Computed values

Within r2SCAN+U, monoclinic SrCr3(P2O7)2 (No. 14) is found to have a formation energy of -2.52 eV/atom.
Within r2SCAN+rVV10, tetragonal BaCoRuP2 (No. 119) is found to have a formation energy of -0.96 eV/atom.
monoclinic Fe3Ni8 (No. 12) was studied in r2SCAN, where its formation energy equals -0.10 eV/atom.
Within r2SCAN+rVV10, tetragonal La2ZnSb4 (No. 115) is found to have a formation energy of -0.95 eV/atom.
Within r2SCAN, orthorhombic zirconium digermanide (No. 63) is found to have a formation energy of -0.63 eV/atom.
cubic Y6In2O (No. 225) was studied in r2SCAN+rVV10, where its formation energy equals -1.01 eV/atom.
Within r2SCAN, orthorhombic Ga8SiO14 (No. 26) is found to have a formation energy of -2.12 eV/atom.
Within PBE0, SrSiO3 (P-1) is found to have a formation energy of -3.13 eV/atom. In the lab, SrSiO3 (C2/c) shows a formation enthalpy of -1633.9 kJ/mol (298 K).